{"compound": "cubic O₂Sn", "space_group": "Pa3̄, no. 205", "method": "DD-RSH-CAM", "computed VBM–CBM gap [eV]": 3.76, "experiment": "O2Sn (phase not stated): band gap = 3.5 eV (before swift heavy ion irradiation)"}
{"compound": "L10 AuPd", "method": "DFT (PBEsol)", "DOS within ~0.4 eV of EF [states/eV per atom]": 0.780, "intraband plasma frequency ωp (isotropic average) [eV]": 6.659, "Drude ħω_p (ab-plane component) [eV]": 6.651, "Drude ħω_p (c-axis component) [eV]": 6.674, "ρ × λ (directional average) [10⁻¹⁶ Ω m²]": 8.422, "product of resistivity and electron mean free path in the ab plane [10⁻¹⁶ Ω m²]": 8.374}
{"compound": "AgAlSeTe", "space_group": "Cc", "method": "DFT (PBEsol)", "transverse elastic wave velocity in the polycrystal [km/s]": 1.845, "Debye temperature from elastic wave velocities [K]": 206.4}
{"compound": "YSc2In2N5", "space_group": "R-3m", "system": "-1.5% biaxial strain in the (0001) plane", "method": "PET-OMAD-S+D3(BJ) (machine-learned potential)", "energy relative to the unstrained structure [meV/atom]": 7.213, "direction-averaged in-plane stress σip (positive for tension) [GPa]": -6.575}